crystal  space group  theory  volume [Å³/atom]
orthorhombic InScTe$_{3}$  Cmc2$_{1}$, orthorhombic  rev-vdW-DF2  31.7